Computed values

Formula	Space group	Case	Method	Remark	Result
V4MoRh5	P4/mmm	-	MGGAC	-	density of states within about 0.4 eV of the Fermi level 0.974 states/eV per atom
rhombohedral Hf$_2$Mg$_3$	R$\bar{3}$m	(11$\bar{2}$0) face, 9.5-Å-thick slab	r2SCAN	-	work function 3.42 eV
cubic Fe$_{13}$Ge$_3$	Pm$\bar{3}$m	Os dopant on a Fe site (Os$_{\mathrm{Fe}}$) (site 2 of 4), site fraction 1/26	AM05	-	density of states within about 0.4 eV of the Fermi level 0.970 states/eV per atom; spin polarisation near the Fermi level -19.60 %; net spin moment of the cell 53.12 μB; largest spin moment on one atom 2.532 μB
monoclinic RhLi$_2$K$_2$O$_4$	C2/m	-	r2SCAN	-	lattice constant a 11.66 Å; lattice constant b 3.232 Å; lattice constant c 5.962 Å; β of the conventional cell 108.7 °
hexagonal Ir$_3$Nb	P6$_3$/mmc	-	PET-OMat-S (machine-learned potential)	-	formation energy -0.61 eV per atom
InTi$_2$N MAX phase	-	Nb dopant on an In site (Nb$_{\mathrm{In}}$), site fraction 1/8	rev-vdW-DF2	-	density of states within about 0.4 eV of the Fermi level 0.591 states/eV per atom
tetragonal W$_4$VNb$_5$	P4/mmm	-	PBEsol	-	bulk modulus 234 GPa
tetragonal SnInAg$_5$	P4/mmm	neutral vacancy on the In sublattice (V$_{\mathrm{In}}$), supercell size: 28 atoms	r2SCAN+SOC	doubtful	density of states within about 0.4 eV of the Fermi level 0.357 states/eV per atom
tetragonal TiHfC$_2$	P4/nmm	neutral vacancy on the C sublattice (V$_{\mathrm{C}}$) (next to 1 Hf and 5 Ti), 32-atom supercell, referenced to the pure elements	PBEsol	-	formation energy 0.97 eV
tetragonal NiPt$_2$Mg	I4/mmm	-	SevenNet-l3i5 (machine-learned potential)	-	bulk modulus 173 GPa
trigonal Al$_6$ZnAg$_3$	P$\bar{3}$m1	-	PET-OMAD-S (machine-learned potential)	-	formation energy -0.04 eV per atom
trigonal Co$_8$W$_2$NbTa	P3m1	-	mBEEF	-	density of states within about 0.4 eV of the Fermi level 1.353 states/eV per atom
trigonal Hf$_4$Te$_7$S	P3m1	-	rVV10	-	density of states within about 0.4 eV of the Fermi level 0.239 states/eV per atom; energy of mixing from HfS2 and HfTe2 in the P-3m1 structure 9.384 meV/atom
hexagonal PbInHf$_6$	P$\bar{6}$m2	-	HSE06	-	theoretical band gap 0.00 eV
Cu3Au-type SnNi$_3$	-	Zr dopant on a Sn site (Zr$_{\mathrm{Sn}}$), site fraction 1/8	r2SCAN	-	lattice constant a 3.691 Å; mean distance from the doped site to its 12 nearest neighbours 2.616 Å; change in volume per atom 0.229 %
In2GaP3	P21	neutral P interstitial, 24-atom cell	HSE06	-	theoretical gap between filled and empty levels 0.000 eV